Computed values

monoclinic NiAuBi₃ (P2₁/m) | GAM | density of states within about 0.2 eV of the Fermi energy: 0.473 states/eV per atom
trigonal BiOF (P3m1) | HSE06+D3 | calculated smallest direct gap: 4.004 eV [experimental value: BiOF (P4/nmm): band gap = 3.6 eV (approximate value)]